Simulation summary

We ran r²SCAN on a Zn atom (bonded to 3 O; 3.61 Å from the defect) at an O vacancy holding one H (charge +1; as H on metal; the missing O was bonded to 2 In and 1 Ga; nearest metals Ga at 1.9 Å, In at 2.4 Å, In at 2.9 Å, Zn at 3.3 Å and Zn at 4.0 Å) in underdense amorphous InGaZnO4 of density 4.75 g/cm³ (remark: not checked against measurements; a learned potential made the glass; without the cell's charged background, about 0.2 eV higher per unit of positive charge; with the core hole its sign may differ) and found that its initial-state Zn 1s core-level binding energy shift relative to the Zn average in the defect-free film is 0.56 eV and its initial-state contribution to the Zn 1s binding energy shift, referenced to the same atom with no defect present is -0.01 eV.